A neutral vacant Mg site in Bi2Mg6N (Fm-3m, cubic) (36-atom cell, chemical potentials of the pure elements) was studied in PET-OMAD-S (machine-learned potential), where its formation energy equals 0.18 eV.

A neutral vacant Sb site (4-fold site) in Ba2Pd4Sb3Sn (P-4m2, tetragonal) (30-atom cell, chemical potentials of the pure elements) was studied in N12 (remark: doubtful: it includes the strain energy of another functional's geometry), where its formation energy equals 2.23 eV.

A neutral vacant Al site (site 1 of 3) in Al9Ca2Y (R-3m, rhombohedral) (48-atom cell, chemical potentials of the pure elements) was studied in PET-OMat-S (machine-learned potential), where its formation energy equals 1.31 eV.

Within PBEsol, a neutral W-on-Ta antisite defect in NbTaW2 (Fm-3m, cubic) (32-atom cell, chemical potentials of the pure elements) is found to have a formation energy of -0.08 eV.

A neutral vacant S site (site 3 of 7) in Cd3HgS7Zn3 (R3m, rhombohedral) (42-atom cell, chemical potentials of the pure elements) was studied in LDA (remark: doubtful: it includes the strain energy of another functional's geometry), where its formation energy equals 2.41 eV.

Within r²SCAN, a neutral Sb vacancy in AuBi2Sb (R-3m) (28-atom cell, from the pure elements) is found to have a formation energy of 0.46 eV.

Within HSE06, a neutral vacant Zn site (site 2 of 2) in Ag12GaZn3 (P4/mmm, tetragonal) (32-atom cell, chemical potentials of the pure elements) (remark: doubtful: it includes the strain energy of another functional's geometry) is found to have a formation energy of 0.71 eV.

Within HSE06, a neutral Mn interstitial in MnSn4 (Fmmm, orthorhombic) (manganese-rich, 30 atoms/cell) (remark: doubtful: it includes the strain energy of another functional's geometry) is found to have a formation energy of 0.20 eV.

Within SevenNet-0 (machine-learned potential), a neutral La vacancy (next to 4 As, 4 Ge and 8 Pd) in La2Pd4Ge3As (P4mm) (30-atom cell, from the pure elements) is found to have a formation energy of 3.80 eV.

A neutral Se interstitial in Cl2F2La2Se (R-3m, rhombohedral) (28-atom cell, chemical potentials of the pure elements) was studied in optB88-vdW (remark: doubtful: it includes the strain energy of another functional's geometry), where its formation energy equals 2.17 eV.

A neutral vacant Ga site (site 3 of 3) in Ga4N3P (Pmn21, orthorhombic) (32-atom cell, chemical potentials of the pure elements) was studied in HSE06 (remark: doubtful: it includes the strain energy of another functional's geometry), where its formation energy equals 6.20 eV.

Within r²SCAN+D3(BJ), a neutral O interstitial in O12Y6Zr (R-3, rhombohedral) (38-atom cell, chemical potentials of the pure elements) (remark: doubtful: it includes the strain energy of another functional's geometry) is found to have a formation energy of 0.39 eV.

Within optB88-vdW, a neutral S interstitial in S8TaZr3 (R-3m, rhombohedral) (24-atom cell, chemical potentials of the pure elements) (remark: doubtful: it includes the strain energy of another functional's geometry) is found to have a formation energy of 1.08 eV.

Within MACE-MPA-0 (machine-learned potential), neutral interstitial O in PtTi2 (I4/mmm, tetragonal) (27-atom cell, chemical potentials of the pure elements) is found to have a formation energy of -3.52 eV.

A neutral vacant Pt site (site 5 of 5) in Au3Pt12V (P4/mmm, tetragonal) (32-atom cell, chemical potentials of the pure elements) was studied in PBEsol, where its formation energy equals 0.73 eV.

Within PBEsol, a neutral vacant Pt site in O3PtSr (Cmcm, orthorhombic) (30-atom cell, chemical potentials of the pure elements) (remark: doubtful) is found to have a formation energy of 3.77 eV.

Within LDA, a neutral vacant Sb site in Al8As4P3Sb (Pm, monoclinic) (64-atom cell, chemical potentials of the pure elements) (remark: doubtful: it includes the strain energy of another functional's geometry) is found to have a formation energy of 2.63 eV.

A neutral vacant Nb site (site 6 of 6) in As3Nb8P5 (Amm2, orthorhombic) (32-atom cell, chemical potentials of the pure elements) was studied in HSE06 (remark: doubtful: it includes the strain energy of another functional's geometry), where its formation energy equals 4.70 eV.

A neutral Se vacancy (3-fold site) in Ga2Se3 (I41md) (40-atom cell, Ga-rich) was studied in SOGGA (remark: doubtful: it includes the strain energy of another functional's geometry), where its formation energy equals 1.32 eV.

A neutral vacant Al site (site 1 of 2) in Al2As4Ga3Sb (Cm, monoclinic) (30-atom cell, chemical potentials of the pure elements) was studied in PBEsol (remark: doubtful), where its formation energy equals 3.13 eV.

Within r²SCAN+rVV10, a neutral W interstitial in MoSe8TiW2 (Pmm2, orthorhombic) (24-atom cell, chemical potentials of the pure elements) (remark: doubtful: the cells may differ in a second way, such as a distortion that only some of them made, so their differences needn't come from the stated change) is found to have a formation energy of 2.54 eV.

A neutral vacant Si site in Pd7Si2Sr3 (C2/m, monoclinic) (36-atom cell, chemical potentials of the pure elements) was studied in HSE06 (remark: doubtful: it includes the strain energy of another functional's geometry), where its formation energy equals 1.43 eV.

Within r²SCAN, a neutral Ir vacancy (site 1 of 3) in Ir5In3 (Cmmm) (32-atom cell, In-rich) is found to have a formation energy of 0.49 eV.

Within MS0, a neutral Al-on-Ga antisite (site 4 of 4) in Ga2Al2AsSb3 (Cm) (48-atom cell, from the pure elements) (remark: doubtful: it includes the strain energy of another functional's geometry) is found to have a formation energy of -0.23 eV.

Within r²SCAN+D3(BJ)-ATM, a neutral Nb interstitial in AsNbO4 (P-1, triclinic) (36-atom cell, chemical potentials of the pure elements) (remark: doubtful: it includes the strain energy of another functional's geometry) is found to have a formation energy of 0.21 eV.

A neutral B interstitial in B2CaNbO6 (R-3, rhombohedral) (40-atom cell, chemical potentials of the pure elements) was studied in r²SCAN, where its formation energy equals 1.52 eV.

A neutral vacant Ge site (site 2 of 7) in CGe13 (I-4m2, tetragonal) (carbon-rich, 28 atoms/cell) was studied in PBEsol, where its formation energy equals 2.28 eV.

Within BEEF-vdW, a neutral vacant Ba site in langasite Ba3Fe3O14Si2Ta (46-atom cell, chemical potentials of the pure elements) (remark: not the ground state; doubtful: it includes the strain energy of another functional's geometry) is found to have a formation energy of 8.35 eV.

Within LDA, a neutral vacant Ti site in NTi2Zr (Cmmm, orthorhombic) (36-atom cell, chemical potentials of the pure elements) (remark: doubtful: it includes the strain energy of another functional's geometry) is found to have a formation energy of 4.26 eV.

Within PBEsol, a neutral Au vacancy (next to 8 Au, 2 Hf and 4 Zr) in HfZrAu2 (P4mm) (32-atom cell, from the pure elements) is found to have a formation energy of 2.09 eV.

Within SevenNet-0 (machine-learned potential), a neutral Ge-on-Rh antisite (site 3 of 3) in Sc6Rh5Ge (Immm) (24-atom cell, from the pure elements) is found to have a formation energy of 0.68 eV.

Within PBEsol, a neutral vacant Sb site in LaO6SbSr2 (P21/c, monoclinic) (40-atom cell, chemical potentials of the pure elements) (remark: doubtful: the cell isn't fully relaxed) is found to have a formation energy of 12.83 eV.